Crystal  Symmetry  Theory  Result
Bi3Sb2I5F10  #2  r2SCAN+D4  density ρ 6.21 g/cm^3; E_compound − E_competing phases 44 meV atom⁻¹
KInB2N2  #194  r²SCAN  density ρ 2.67 g/cm^3; E_compound − E_competing phases 22 meV atom⁻¹; cohesive energy of the solid 5.18 eV atom⁻¹; DOS(EF) 0.10 per eV per atom